Task: estimate the DFT (PBEsol) result for TaNbAsP (Imm2).
Answer: mean density of states in a window of roughly ±0.2 eV centred on EF 0.153 states/eV per atom and average electron speed at the Fermi level 3.474 10⁵ m/s